Simulation summary

kesterite Cu2ZnSnSe4, at 1.5 GPa by evGW0@r2SCAN → computed lowest direct band-gap energy E_dir 0.294 eV [lab value: Cu2ZnSnSe4 (kesterite, I-4) at ambient pressure: band gap 1.0 eV (approximate value)]